First-principles data

Task: estimate the HSE06 result for cubic Ba4OTe3 (Pm-3m).
Answer: CBM effective mass 0.38 m_0

Task: estimate the vdW-DF3-opt2 result for hexagonal CInTiV (P-6m2).
Answer: volume 14.0 Å³/atom